Simulation summary

formula; space group; system; theory; remark; result
α-cristobalite SiO2(101) with 4.9 single silanols per nm²; -; "band of the skeletal bend at CH bonded to two C and Ru (mixed with the bend of CH bonded to two C and Ru; skeletal bend at Ru bonded to five C and two O; the higher in wavenumber of 2 such; one mode per cell) at the reacting site before the step O-Ru(C5H5)* + HCOOH → O-Ru(O2CH)* + CpH (earlier: RuCp2 binds at O-H and loses Cp as CpH), 1.6 nm² cell"; rev-vdW-DF2; such values missed their lab check in r2SCAN+rVV10; harmonic wavenumber 799 cm⁻¹
HfO2; Pca21; F on O's site next to interstitial H, charge -2, at a 3-fold site of O, C1 symmetry, local vibrational mode: the 2nd highest of 3; RPBE at r2SCAN's lattice; -; harmonic wavenumber for a supercell of 96 lattice sites with single-k-point sampling 1301 cm⁻¹
NH2/NH-terminated β-Si3N4(0001) (6.0 NH2 nm⁻², 6.0 NH nm⁻²); -; "band of the rock of NH2 bonded to Si (the highest in wavenumber of 3 such; one mode per cell) at the reacting site before the step N-H* + N-Hf(NH2)3* → (N)2Hf(NH2)2* + NH3 (earlier: HfCl4 binds at N-H and loses Cl as HCl, then NH3 replaces the grafted group's Cl with NH2, releasing HCl (three times)), cell area 1.5 nm²"; rev-vdW-DF2; such values missed their lab check in r2SCAN+rVV10; harmonic wavenumber 958 cm⁻¹